DFT results

crystal & symmetry & theory & remark & enthalpy of formation [eV/atom] \\
\hline
Au2AsPSe8 & P1 & vdW-DF-cx & - & 0.11 \\
rhombohedral KYSe$_2$ (potassium yttrium selenide) & R3m, #160 & WC & doubtful: it includes the strain energy of another functional's geometry & -1.76 \\
tetragonal Hg$_2$STe & I$\bar{4}$2d, #122 & r2SCAN & doubtful & -0.18 \\
Al2C & P-3m1 & r²SCAN-L & - & -0.09 \\
tetragonal intermetallic YTiIr$_2$ & P4/mmm, #123 & SCAN+rVV10 & - & -0.99 \\
La3Y3Bi3TeSe2 & Cm & HSE06 & - & -1.57 \\
trigonal Zr$_3$TiBi$_2$Sb$_2$ (zirconium titanium bismuth antimonide) & P3m1, #156 & r²SCAN+SOC & - & -0.55 \\
BaSrHf3S8 & Cm & MACE-MPA-0 (machine-learned potential) & - & -1.76 \\